vdW-DF3-opt2 gives Pb2Zn3Se3Te2 in R3m (in the unit cell of Cd2Zn3Se3Te2) a calculated band gap of 0.4 eV.

DD-r2SCANH gives InGaAl2N4 in I-4 (+1.5% equibiaxial strain in (001)) a calculated band gap of 3.7 eV.